formula  space group  case  functional  result
Si3GeN4O2  P1  -  MACE-MPA-0 (machine-learned potential)  elastic Debye temperature θD 704.1 K
ScAuGe(11-20) surface  No. 186  thickness t = 4.4 Å  PBEsol  N(E) within ~0.2 eV of EF 0.440 states/eV per atom